Simulation summary

crystal, case, method, remark, result
the aqueous cleavage of the Ga-As bond of Ga(OH)2(H2O)-AsH2 (a cluster model of GaAs) by HF2⁻, "3 further explicit waters, etchant at 1 mol/L, a path on which the metal first binds the new group", LC-ωPBE-D3(BJ)/SMD//B3LYP-D4, this method missed its lab check; includes the metal's uptake of water; the metal may hold too few waters, "relative free energy ΔG of IM1 at 25 °C (bond still intact, new ligand other than water at the metal centre, separated reactants taken as zero) -16.0 kJ/mol; Gibbs free energy of the second intermediate (bond intact, new non-water ligand on the metal) relative to the separated reactants at 25 °C 13.1 kJ/mol"
"cleavage of the Sn-O bond of a Sn(OH)₃-OZn(OH)(H₂O)₂ model cluster (oxide of In, Ga, Zn or Sn, e.g. IGZO, ITO) by H₃PO₄ in water", "1 M etchant, 3 more waters treated explicitly, bond from the metal to the incoming group forms first", PBE0-D3(BJ)/SMD//B3LYP-D4, "this method missed its lab check; includes the metal's uptake of water; the metal may hold too few waters; forms with a further bridge, which can be much lower, were left out", "relative free energy ΔG of IM1 at 25 °C (bond still intact, new ligand other than water at the metal centre, separated reactants taken as zero) -151.2 kJ/mol; Gibbs energy ΔG of the Sn–O bond-breaking transition state TS3 at 25 °C referenced to infinitely separated reactants -104.8 kJ/mol; G(product complex) − G(separated reactants) at 25 °C -127.3 kJ/mol"
oxidation of the Ge–S bond in the GeS₂ cluster model GeH₂(OH)-SGeH₃ by H₂O₂ in aqueous solution, "extra explicit H2O: 3, etchant: 1 mol/L, reaction type: multistep oxidation", ωB97M-V/C-PCM//B3LYP-D4, this method missed its lab check, "Gibbs energy of the first intermediate relative to the separated reactants (with the bond whole after the oxidant has split, 25 °C) -38.4 kJ/mol; TS2 free energy vs. free reactants (2 H transfers, 25 °C) -44.6 kJ/mol; G_rel of TS4 (Ge-S scission, H transfer, T = 25 °C, isolated reactants as zero) -89.9 kJ/mol"
Si-Si cleavage by OH⁻(aq) in SiGe modeled as the SiF₃-Si(SiH₃)(GeH₃)₂ cluster, "associative pathway, 3 additional explicit waters, etchant concentration 1 mol/L", LC-ωPBE-D3(BJ)/SMD//B3LYP-D4, this method missed its lab check, "relative free energy ΔG of the adduct IM1 at 25 °C (separated reactants taken as zero) -68.2 kJ/mol; Gibbs free energy of TS2 (Si–Si bond cleavage) relative to the separated reactants at 25 °C -5.6 kJ/mol; G(INT2) − G(separated reactants) at 25 °C (bond broken, new group on the center) -12.0 kJ/mol; Gibbs free energy change ΔG from the free reactants to the 3rd intermediate (bond broken, central atom bearing a new group) at 25 °C -2.7 kJ/mol; TS4 Gibbs energy ΔG referenced to the separate reactants at 25 °C (transfer of hydrogen) -5.9 kJ/mol; G(product complex) − G(separated reactants) at 25 °C -150.2 kJ/mol"
water-induced Si–O bond rupture in a low-κ organosilicate modeled as a Si(CH₃)₂F-OSiH₃ cluster in aqueous solution, associative reaction in pure water with 3 more waters included explicitly, DLPNO-CCSD(T)/CBS//B3LYP-D4 plus ωB97M-V/SMD solvation, this method missed its lab check, relative free energy ΔG of the adduct IM1 at 25 °C (separated reactants taken as zero) 100.3 kJ/mol; Gibbs energy ΔG of the 2nd intermediate (addition complex) relative to the infinitely separated reactants at 25 °C 105.1 kJ/mol